First-principles data

| crystal | space group | theory | density [g/cm3] | average nearest-neighbor distance [angstrom] | cell parameter a [angstrom] | c-axis lattice parameter [angstrom] | average first-shell bond length around the Lu site [angstrom] |
|---|---|---|---|---|---|---|---|
| rhombohedral Lu4S | R-3m, rhombohedral | DFT (r2SCAN) | 9.280 | 3.000 | 3.576 | 35.48 | 3.359 |